Simulation summary

formula; theory; remark; migration barrier of the pair of substitutional Cl and a vacancy on Cu sites (along [001]) [eV]; migration barrier of the pair of substitutional Cl and a vacancy on Cu sites (along [1-20]) [eV]; migration barrier of the Cl interstitial or interstitialcy (along [001]) [eV]
diffusion of Cl along the fcc Cu Σ5 (210)[001] symmetric tilt GB; DFT-r2SCAN; this method missed its lab check; 1.00; 1.34; 0.79